Computed values

At the LDA (VWN) level, WC-type molybdenum monocarbide shows a density of states within about 0.2 eV of the Fermi energy of 0.217 states/eV per atom and a mean Fermi velocity ⟨v$_{F}$⟩ of 5.532 10⁵ m/s.
According to PBE+D3, AlAs$_{3}$Ga$_{2}$(010) (space group Imm2) (film 18.3 angstroms in thickness) has an ionization potential (IP) of 5.05 eV.
At the PBEsol level, ordered Sc$_{0.6}$Al$_{0.4}$N (space group C2/m) shows an average electron effective mass of 0.30 m0.
According to LDA, rutile hafnia(001) (film 8.0 angstroms in thickness) (remark: doubtful: it includes the strain energy of another functional's geometry) has a surface energy per unit area of 2.32 J m⁻².
At the PBEsol level, a neutral indium vacancy in CInSSc (space group P3m1) (cell size N$_{atoms}$ = 36) shows an average outward relaxation of the first-neighbor shell around the defect of 1.069 Å and a maximum host-atom displacement of 1.109 Å.
According to PET-OMat-S (machine-learned potential), AlAs$_{3}$Ga$_{4}$P$_{2}$ (space group R3m) (remark: without LO-TO splitting) has a maximum zone-center phonon frequency (no LO-TO splitting) of 426 cm^-1.
At the PBE level, Mo3CrN4 (space group P-6m2) (remark: doubtful) shows an a-axis lattice constant of 2.818 Å and a lattice constant c of 11.17 Å.
According to LDA, AsGa$_{3}$P$_{2}$(100) (space group I$\bar{4}$m2) (film 5.8 angstroms in thickness) has an average nearest-neighbor distance ⟨d$_{NN}$⟩ of 2.343 Å, a slab thickness between the outermost nuclei of 4.449 Å and a separation of the closest pair of atoms of 2.314 Å.
According to PBEsol, AsLiMn(100) (space group P4/nmm) (film 9.6 angstroms in thickness) (remark: not the ground state) has a surface energy per unit area of 0.87 J m⁻².
At the HSE06 level, a neutral selenium-on-sulfur antisite defect (6-fold site) in a sheet of ordered Sc$_{2}$S$_{1.5}$Se$_{1.5}$ (cell size N$_{atoms}$ = 20) shows a computed largest gap near E$_{F}$ of 2.415 eV and a computed highest occupied to lowest unoccupied eigenvalue gap of 2.415 eV.
According to PBE, CoGeNiSi (space group Pmn2$_{1}$) has a volume per atom of 12.7 Å³ per atom.
According to PBEsol, C$_{2}$SiTa(11$\bar{2}$0) (space group R3m) (film 9.6 angstroms in thickness) has a density of states within about 0.2 eV of the Fermi energy of 0.267 states/eV per atom.
At the SevenNet-0+D3(BJ) (machine-learned potential) level, indium at the tin position (next to 4 S and 2 Te) in ordered SnS$_{1.5}$Te$_{0.5}$ (space group Ima2) (1 out of 8) shows a ΔE$_{sub}$ of -0.23 eV.
At the PBE+D3(BJ) level, HfSe$_{3}$TeZr (space group Pm) shows a volume per atom of 25.6 Å³ per atom.
At the PBEsol level, the (001) surface of orthorhombic ZnSb (space group Pbca) (12.1 Å film) shows an electron affinity (EA) of 4.46 eV.
At the optB88-vdW level, copper at the nickel position in Co$_{2}$NiSi$_{6}$ (space group C2/m) (1 out of 4) shows a density of states within about 0.4 eV of the Fermi energy of 0.230 states/eV per atom.